compound; symmetry; system; method; remark; result
gas-phase dissociative ionization e⁻ + CuCp(OH2) → Cu(OH2) + Cp⁺ + 2 e⁻; -; -; r²SCAN-D4//ωB97X-D3(BJ); not checked against measurements; thermochemical reaction threshold ΔE(0 K) 11.12 eV
dicobalt hexacarbonyl tert-butylacetylene adsorbed on bare Co(0001); -; molecular adsorption, coverage 0.68 nm⁻²; rev-vdW-DF2; the same calculation in r2SCAN+rVV10 missed its lab check; E_ads (negative for stable adsorption) -4.49 eV
single Sn adatom on free-standing monolayer h-BN containing a B monovacancy with its 3 edge atoms substituted by O; -; -; r²SCAN+rVV10; this method missed its lab check; "E_ads at the most favorable site, referenced to the isolated atom, positive for binding 0.61 eV; penetration transition-state energy vs. free atom 4.22 eV; energy relative to bulk Sn at its deepest site 2.78 eV; transition-state energy for passing through the sheet, relative to bulk Sn 7.61 eV; ΔE at the most stable site, relative to an adatom on the defect-free sheet -0.06 eV; energy of the penetration transition state referenced to the adatom on the pristine sheet 4.77 eV"
O vacancy in amorphous In–Zn–O with a cation ratio In:Zn of 1:5; -; Fermi energy at EC, chemical potential set by ½O₂; r2SCAN; "a learned potential made the glass; not checked against measurements"; "sample-to-sample standard deviation of E_form at the most favourable site, charge state +2 0.23 eV; sample-to-sample standard deviation of E_form at the most favourable site, charge state 0 0.21 eV"
adsorbate-free monoclinic ZrO₂(1̄11) surface; -; ordered monolayer of the amine C8H19N (R-NH2 → RNH2*, R = octyl); rev-vdW-DF2; "not checked against measurements; a small difference, which magnifies errors"; differential reaction energy per molecule from 2.25 to 4.51 molecules/nm² (negative = favorable) -1.2 eV
amorphous In-Zn oxide (In:Zn = 1:3); -; "In atom (bonded to 5 O; to 6 O without the defect; 2.31 Å from the defect) at an O vacancy (charge +2; the missing O was bonded to 2 In and 1 Zn; nearest metals In at 2.3 Å, Zn at 2.3 Å, In at 2.7 Å, Zn at 2.8 Å and Zn at 2.9 Å)"; r2SCAN; "not checked against measurements; a learned potential made the glass; without the cell's charged background, about 0.2 eV higher per unit of positive charge; with the core hole its sign may differ"; "initial-state chemical shift of the In 1s binding energy from its mean in the defect-free film 0.42 eV; defect-induced initial-state shift in the In 1s binding energy of the same atom 0.57 eV"
a free-standing (110) film of 8 cation layers cut from polar orthorhombic (Pca21) HfO2; -; polar axis c, with 1 × (O replaced by NH) on each face per 36 Å² cell; HSE06 on r²SCAN+rVV10 geometries; "not checked against measurements; sensitive to the arrangement of H"; "absolute electrostatic potential energy difference between the vacuum regions on either side of the slab 0.01 eV; ΔIP vs. bare film (bulk VBM reference, mean of both surfaces) -0.11 eV"
α-cristobalite SiO₂(101) surface with a single-silanol density of 4.9 nm⁻²; -; "reaction Sn-O-H* + HfCl4 → Sn-O-HfCl3* + HCl (next cycle's ligand exchange; following O-H* + SnCl4 → O-SnCl3* + HCl and then O-SnCl3* + H2O → O-SnCl2(OH)* + HCl and then O-SnCl2(OH)* + H2O → O-SnCl(OH)2* + HCl and then O-SnCl(OH)2* + H2O → O-Sn(OH)3* + HCl; the grafted Sn is bonded to one O and one OH of the surface), 1.63 nm² supercell"; transition-state theory on HSE06-D3(BJ)//r²SCAN+rVV10; "r2SCAN+rVV10 missed its lab check on barriers; a lower path may exist; the products lie above the transition state"; "log₁₀ of the first-order rate constant for reaction from the adsorbed state, in s⁻¹, at 100 °C 0.0; log₁₀ of the first-order rate constant for reaction from the adsorbed state, in s⁻¹, at 200 °C 2.9; log₁₀ of the first-order rate constant for reaction from the adsorbed state, in s⁻¹, at 300 °C 4.8; log₁₀ of the first-order rate constant for reaction from the adsorbed state, in s⁻¹, at 400 °C 6.1"
amorphous InGaZnO4 (cooled at 3 K/ps); -; "O atom (neighbours Zn at 1.96 Å (which has 4 O), In at 2.04 Å (6 O), In at 2.09 Å (6 O); 2.54 Å from the defect) at interstitial H (charge -1; as H on metal; nearest metals Ga at 1.7 Å, Zn at 1.8 Å, Ga at 2.5 Å, In at 2.9 Å and In at 3.2 Å)"; LAK on r²SCAN geometries; "such values missed their lab check; a learned potential made the glass; usually not the lowest form at this charge"; "¹⁷O quadrupole coupling constant (C_Q) 4.02 MHz; quadrupolar asymmetry 0.33"
wurtzite gallium mononitride; -; substitutional manganese impurity at the gallium site, defect density 1e20 cm-3, -1 charge state, 5 unpaired spins, 300 K, BTE-RTA, electron-phonon scattering not included; r²SCAN + T-matrix and Boltzmann transport; "this method missed its lab check on dopants that give free carriers; the defect's scattering is probably a little low; leaves out scattering by the defect's spin or reorientation"; "phonon frequency at 50% cumulative lattice thermal conductivity 2.6 THz; phonon mean-free-path threshold below which 50% of heat conduction occurs 550 nm"
hydroxylated α-Al₂O₃ substrate, (0001) face, bridging OH site density 15.3 nm⁻²; -; reaction O-H* + SiMe3(NC4H8) → O-SiMe3* + pyrrolidine (first ligand exchange), 1.37 nm² supercell; r²SCAN+rVV10; -; "Bader net atomic charge on the reacting O atom, transition state -1.66 e; Bader net atomic charge on the reacting H atom, transition state 0.50 e; Bader net atomic charge on the reacting Si atom, transition state 3.00 e; Bader net atomic charge on the reacting N atom, transition state -1.27 e"
two-atom system of uncharged Si and Ta in free space; -; vs. Ecm, classical scattering on the repulsive part of V(r), lowest state found; scalar-relativistic PBE0; not checked against measurements; "momentum-transfer cross section at 100 eV 3.92 Å²; momentum-transfer cross section at 300 eV 2.41 Å²; momentum-transfer cross section at 1000 eV 1.24 Å²; momentum-transfer cross section at 3000 eV 0.630 Å²"
trimethylindium adsorbed on clean AlN(101̄0); -; coverage 1.08 per nm², reacted: split into InCH3 (on N) and 2 × CH3 (on Al), 2 In-C bonds opened; HSE06-D3//r²SCAN+rVV10; "not checked against measurements; other products may be lower"; reactive chemisorption energy, gas-phase reference (negative = exothermic) -3.20 eV
AlBr* on γ-TiAl(110) with Al termination; -; -; detailed balance with unit sticking on optB88-vdW//rev-vdW-DF2; the same calculation in rev-vdW-DF2 missed its lab check on binding energies; "log10 of the rate constant for desorption in s⁻¹ at 200 °C -7.8; log10 of the rate constant for desorption in s⁻¹ at 300 °C -3.7; log10 of the rate constant for desorption in s⁻¹ at 400 °C -0.8"
MeCHO adsorbed on Si(100)-(2×1), with one H on each dimer atom; -; coverage 0.85 per nm², reacted: C2H5O (with H from the surface, on Si); r²SCAN+rVV10; "not checked against measurements; other products may be lower"; reactive chemisorption energy, gas-phase reference (negative = exothermic) -1.84 eV
H at the Al(111)/TiN(111) coincidence interface with Ti-terminated TiN; -; most energetically favourable site, 1 impurity atom per 0.90 nm², cell matching 13:12, misorientation 16.1°, strain on TiN -1.7%/-1.7%; r2SCAN; an idealized interface, with no sites tried inside the TiN; "shortest H-Ti distance from the solute 1.82 Å; shortest H-Al distance from the solute 1.89 Å; net Bader charge of the H solute -1.00 e; H solute Voronoi volume 10.4 Å3"
tetragonal rutile tin(IV) oxide; -; substitutional sulfur impurity at the oxygen site; r²SCAN with HSE06 band edges; a further charge may be stable; "maximum stable charge state 6 e; lowest stable net charge 0.00 e"
gas-phase reaction SbH2(NHtBu) → SbH2 + NHtBu; -; -; a collision-limit estimate on CCSD(T)//PBE0-D3(BJ); not checked against measurements; "log10 of an upper bound on the high-pressure rate constant in s⁻¹ at 200 °C -6.8; log10 of an upper bound on the high-pressure rate constant in s⁻¹ at 300 °C -2.3; log10 of an upper bound on the high-pressure rate constant in s⁻¹ at 400 °C 0.8"
gaseous RuF3; -; name: ruthenium trifluoride; ωB97M-V//ωB97X-D3(BJ); not checked against measurements; "vertical ionisation energy (VIE) 11.12 eV; E(neutral) − E(anion) with both at the neutral equilibrium geometry 2.54 eV; adiabatic electron affinity 2.99 eV; anion vertical electron detachment energy (VEDE) 4.02 eV"
the gas-phase dissociation CrI2⁻ → CrI⁻ + I; -; -; ωB97M-V//ωB97X-D3(BJ); "not checked against measurements; a ground state's spin is unsure"; energy of dissociation at 0 K 4.08 eV
ruthenium monoaluminide; Pm3̄m, No. 221; (2 2 1̄) face, vicinal of (110), no reconstruction, lowest-energy step termination at mid-range μ in PBEsol, lowest CN = 7 (Al), Al step excess of +0.5 atoms per period over bulk and terrace contributions; LDA on rescaled PBEsol geometries; not checked against measurements; γ_surf (chemical potentials midway between the pure elements' limits) 2.57 J m⁻²
gaseous SiHCl; -; name: chlorosilylene; binary-encounter-Bethe (BEB) theory on Hartree-Fock orbitals with an ωB97M-V threshold; not checked against measurements; "Maxwellian-averaged ionization rate coefficient at an electron temperature of 2 eV 2.9e-16 m³/s; Maxwellian-averaged ionization rate coefficient at an electron temperature of 3 eV 2.1e-15 m³/s; Maxwellian-averaged ionization rate coefficient at an electron temperature of 5 eV 1.3e-14 m³/s; Maxwellian-averaged ionization rate coefficient at an electron temperature of 10 eV 5.8e-14 m³/s"
N_O defect in a-In-Zn-O (In/Zn = 5/1); -; charge q = 0, N bound to two Zn atoms at 1.87 and 1.98 Å and one In atom at 2.09 Å; r2SCAN; a learned potential made the glass; AIM charge q(N) of that atom -1.11 e
zincblende SiGe; -; manganese at an interstitial site, alloy with ordered site occupancies, energetically preferred defect structure taken separately for each charge; DD-r²SCAN; not checked against measurements; diagonal component of the isotropic elastic dipole tensor, P11 = P22 = P33 (charge state +2, EF at VBM, positive for lattice expansion) 7.0 eV